At the rev-vdW-DF2 level, Zn4ZrP2As2 in P4/mmm (remark: doubtful: it includes the strain energy of another functional's geometry) shows a heat of formation of -0.27 eV per atom.
At the PW91 level, rhombohedral V$_{3}$GaO$_{6}$ in R3 (remark: doubtful: it includes the strain energy of another functional's geometry) shows a heat of formation of -1.93 eV per atom.
According to GGA-PBE, RuCo in Pm-3m has a heat of formation of 0.33 eV per atom.
According to GGA-PBE, hexagonal Lu$_{2}$CrAl$_{3}$ in P6$_{3}$/mmc has a heat of formation of -0.36 eV per atom.
According to GGA-PBEsol, cubic ZrSi in Fm-3m has a heat of formation of -0.75 eV per atom. Measurements on ZrSi (phase not stated) find a formation enthalpy of -35.4 kcal/mol (298 K).
According to PW91, tetragonal Ba$_{2}$LaTaO$_{6}$ in P4/mmm (remark: doubtful: it includes the strain energy of another functional's geometry) has a heat of formation of -2.97 eV per atom.
At the SevenNet-l3i5 (machine-learned potential) level, orthorhombic CuCoPtNi in Pmmm shows a heat of formation of -0.07 eV per atom.
According to DFT-LDA, cubic TiNi$_{4}$Al in F-43m (remark: doubtful: it includes the strain energy of another functional's geometry) has a heat of formation of -0.44 eV per atom.
According to PET-MAD-S 1.6 (machine-learned potential), tetragonal NbP in I4$_{1}$md has a heat of formation of -1.11 eV per atom.
At the PBE+rVV10L level, PbHfO3 in P4mm shows a heat of formation of -2.65 eV per atom.
At the GGA-PBEsol level, tetragonal MnFe$_{2}$Co$_{2}$Ni$_{7}$ in P-4m2 shows a heat of formation of -0.06 eV per atom.
At the r²SCAN level, a two-dimensional (2D) nanosheet of ZrCl$_{2}$ shows a heat of formation of -1.90 eV per atom.